DFT results

crystal & symmetry & case & functional & remark & energy of substitution [eV] \\
\hline
HfZrO4 & Pban & Bi substituting for Zr, 1 in 4 & MACE-MPA-0 (machine-learned potential) & - & 7.43 \\
ordered In$_{0.6}$Al$_{0.4}$As & Cm & phosphorus at the arsenic position (site 2 of 5), substitution level 1/15 & PBE+D4 & - & -0.14 \\
Al1 Ga1 P1 Sb1 & R3m & germanium at the phosphorus position, substitution level 1/7 & SevenNet-l3i5+D3(BJ) (machine-learned potential) & - & 1.02 \\
Ga1 Ti2 & P6$_{3}$/mmc & germanium at the gallium position, substitution level 1/12 & r2SCAN & - & -0.53 \\
ordered Mg$_{0.5}$Zn$_{0.5}$Te & R3m & lithium at the zinc position, substitution level 1/7 & MACE-MPA-0+D3(BJ) (machine-learned potential) & - & -0.69 \\
corundum-type In2O3 & R-3c & W substituting for In, 1 in 12 & PET-OMAD-S (machine-learned potential) & - & 1.21 \\
Mo1 N2 Ta1 & P3m1 & oxygen at the nitrogen position (site 2 of 4), substitution level 1/16 & r2SCAN+rVV10 & doubtful: it includes the strain energy of another functional's geometry & -0.71 \\
Mo1 P3 Ta1 W1 & P3m1 & carbon at the phosphorus position (next to 3 Ta and 3 W), substitution level 1/12 & PBEsol & doubtful: it includes the strain energy of another functional's geometry & 1.85 \\
Au2 P3 & C2/m & carbon at the phosphorus position (3-fold site), substitution level 1/18 & PET-OMat-S (machine-learned potential) & - & 1.59 \\
rock-salt ScN & Fm-3m & Ba substituting for Sc, 1 in 16 & PBEsol & doubtful: it includes the strain energy of another functional's geometry & 8.54 \\
Al2 As5 Ga2 In1 & Cm & zinc at the gallium position (site 1 of 2), substitution level 1/6 & PET-MAD-S 1.6 (machine-learned potential) & - & 0.54 \\
Ni2AsBi & P-6m2 & In substituting for Bi, 1 in 8 & PBE & doubtful: it includes the strain energy of another functional's geometry & -0.49 \\
Ni1 Si2 Ti1 & Pmmm & iron at the nickel position, substitution level 1/8 & r2SCAN & - & 0.92 \\
MoWS2Se2 & P3m1 & Te substituting for Se (next to 3 Mo), 1 in 8 & LDA & doubtful: it includes the strain energy of another functional's geometry & 0.90 \\
NaLiNb2O6 & R3 & Hg substituting for Li, 1 in 4 & PBEsol & - & 4.87 \\
In6 P5 Sb1 & Pm & zinc at the indium position (site 6 of 6), substitution level 1/12 & PBEsol+D3 & doubtful: it includes the strain energy of another functional's geometry & 0.24 \\
Be3 O3 Se1 Zn1 & Pm & indium at the zinc position, substitution level 1/4 & LDA & doubtful: it includes the strain energy of another functional's geometry & 1.50 \\
Al1 In2 Sb3 & I$\bar{4}$m2 & lead at the aluminum position, substitution level 1/5 & r2SCAN+D3(BJ) & doubtful: it includes the strain energy of another functional's geometry & 1.06 \\
TaNbN2 & Cm & Sb substituting for Nb (site 1 of 2), 1 in 6 & PET-OMat-S (machine-learned potential) & - & 5.34 \\
ordered Ba$_{0.5}$Sr$_{0.5}$O & P4/mmm & yttrium at the barium position, substitution level 1/8 & SevenNet-0 (machine-learned potential) & - & -2.27 \\
Ge3 Sc2 Se3 Te3 & P$\bar{1}$ & sulfur at the selenium position (6-fold site), substitution level 1/9 & MACE-MPA-0 (machine-learned potential) & - & -0.05 \\
La & I4/mmm & substitutional yttrium dopant, substitution level 1/36 & r2SCAN & - & 0.03 \\
Hg5 In2 Te8 & I$\bar{4}$m2 & thallium at the mercury position (site 1 of 2), substitution level 1/10 & PBEsol & doubtful & 0.34 \\
Ga1 Ge2 Sb1 Te5 & P3m1 & silicon at the antimony position, substitution level 1/4 & vdW-DF2 & doubtful: it includes the strain energy of another functional's geometry & 0.79 \\
Cd1 Mg2 O4 Zn1 & Pmm2 & bismuth at the zinc position, substitution level 1/4 & PBEsol & - & 2.67 \\
B2 CoFe & Pm-3m & B substituting for Co, 1 in 16 & MACE-MPA-0 (machine-learned potential) & - & 1.52 \\
tetragonal LaOCl & - & sulfur at the chlorine position, substitution level 1/8 & SevenNet-0+D3(BJ) (machine-learned potential) & - & 2.74 \\
K1 Rb1 Se3 & P1 & tellurium at the selenium position (site 2 of 4), substitution level 1/18 & PET-OMat-S (machine-learned potential) & - & 0.31 \\
zinc-blende ZnS & F-43m & Cl substituting for S, 1 in 16 & PBEsol & doubtful & 1.74 \\
Al1 Ga1 O3 & P$\bar{1}$ & indium at the aluminum position, substitution level 1/6 & PET-OMat-S (machine-learned potential) & - & 4.45 \\
BaSrHfZrO6 & P4/mmm & La substituting for Zr, 1 in 4 & WC & doubtful: it includes the strain energy of another functional's geometry & 4.95 \\
H1 Nb1 & I4/mmm & antimony at the niobium position, substitution level 1/16 & PBEsol & - & 0.95 \\